B3LYP-D4/C-PCM gives the first transition state in the aqueous cleavage of the Sn-O bond of Sn(OH)3-OZn(OH)(H2O)2 (a cluster model of an oxide of In, Ga, Zn or Sn, such as IGZO or ITO) by HCl (3 further explicit waters, etchant at 1 mol/L, its parts already together, a path on which the metal first binds the new group; at this point: Sn-Cl forms) an imag. freq. (abs. value) of 38 cm-1. ωB97M-V/SMD//B3LYP-D4 with no outer waters gives [Ca(H2O)9]²⁺(aq) + Br⁻(aq) ⇌ [CaBr(H2O)6]⁺(aq) + 3 H2O (remark: this method missed its lab check; the method's mean absolute error on like measurements is 9.3 log units) a log10 K_assoc at T = 25 °C of 6.1 and a standard Gibbs free energy of reaction at 25 °C of -34.9 kJ mol⁻¹. r2SCAN ΔSCF on HSE06 geometries predicts that an O atom (bonded to 3 Al at 1.77 to 1.87 Å; 4.3 Å from the defect's centre; 4.6 Å into the amorphous Al2O3 from the interface) at an O vacancy (charge 0; 0.4 Å into the amorphous Al2O3 from the interface) in a stack of bilayer of a-Al2O3 on top of a-InGaZnO4 (remark: atoms' shifts narrowly missed their lab check; one small model of the interface; includes a wider rearrangement of the stack) has an O 1s binding energy shift relative to the average inside the defect-free amorphous Al2O3 of -0.77 eV. RPBE gives the Co-Al compound CoAl (space group Pm-3m, #221) (in uniaxial strain normal to (100), lateral lattice held) a true axial stress σt under 18% tensile strain of 23.9 GPa, a true axial stress σt under 21% tensile strain of 25.5 GPa, a true axial stress σt under 24% tensile strain of 26.8 GPa and a true axial stress σt under 27% tensile strain of 28.1 GPa. r2SCAN+rVV10 on r2SCAN geometries gives the recoil ejection of Br from the surface of surface formed when 3.4 Br atoms per nm² are added to clean Si(100) with p(2×2) dimer buckling (kick along the outward normal to the Br atom, which has 1 Br-Si bond to the surface and is outermost, 1.18 nm² cell at 0 K) (remark: the same calculation in r2SCAN missed its lab check on differences between elements' cohesive energies) an energy to remove a neutral Br atom to infinity without relaxation of 3.75 eV. LC-ωPBE predicts that Ge dangling bond with two Ge and one O back bonds near the Ge(001)/SiO2 interface (0.6 Å into the Ge from interface 1, total charge 0, reaction: Ge• + HCl → Ge-Cl + H) (remark: one path at one site in one model; a route with other bond changes is lower; the released atom ends up bonded, not free; an end point may not be fully relaxed; may include a change elsewhere in the stack; more than one step, with one saddle converged; not checked against measurements) has a back-reaction barrier, Eb,rev of 1.25 eV. transition-state theory on r2SCAN+rVV10 predicts that a single Rh adatom at a triangular-microfacet step edge (B step) on the (111) face of Al (remark: this method missed its lab check on barriers; the adatom is metastable, as it's lower once it enters or rearranges the surface; the prefactor is assumed, and may be tenfold off; only a scale, as the barrier is under 3 kT) has a terrace hopping rate per path at 400 °C of 1.8e+11 s⁻¹. r2SCAN predicts that Y/Mo co-substituted Pca2₁ HfO2 (Y on 6.25% of cation sites, Mo on 3.12% of cation sites) (stress-free, one quasi-random Hf29Y2MoO64 cell, single domain, axis 1 the long one and 3 along the polarization as counted from fluorite) (remark: not checked against measurements) has an elastic modulus C11 of 344 GPa, an elastic modulus C22 of 393 GPa, an elastic modulus C33 of 391 GPa, an elastic modulus C23 of 126 GPa, an elastic modulus C13 of 100 GPa and an elastic modulus C12 of 128 GPa.